Computed values

Calculations on MgCd3Zn2Se6 (space group #8) with r²SCAN yield a lattice constant a of 15.61 Å, a lattice constant b of 4.194 Å and a lattice constant c of 10.03 Å.